First-principles data

| formula | case | theory | remark | result |
|---|---|---|---|---|
| α-cristobalite SiO2(101) with 4.9 single silanols per nm² | reaction O-SiMe3* + MgCp2 → O-Mg(C5H5)* + Si(C5H5)Me3 (inhibitor's displacement; following O-H* + SiMe3(NMe2) → O-SiMe3* + HNMe2; the grafted Si is bonded to one O of the surface), 1.63 nm² cell | RPBE//r2SCAN+rVV10 | not checked against measurements | activation energy from the adsorbed state 2.75 eV; ΔETS with reactants at infinite separation as reference 3.33 eV; reverse activation barrier measured from the adsorbed final state 2.59 eV; max(Ej − Ei) over all states i and later states j of the reaction path, including the desorbed state 3.33 eV |
| dimer-reconstructed Si(100)-(2×1) surface with each dimer atom capped by one H | etch step (*Si)2(*SiH)SiF + HF(g) + HF(g) → (*Si)2SiF2 + *SiH2 + HF(g) (HF breaking the Si-Si dimer bond, with a second HF as the proton's relay), 1.18 nm² cell | RPBE//r2SCAN+rVV10 | r2SCAN+rVV10 missed its lab check on barriers | activation energy from the adsorbed state 1.54 eV; saddle-point energy relative to the separated reactants 1.29 eV |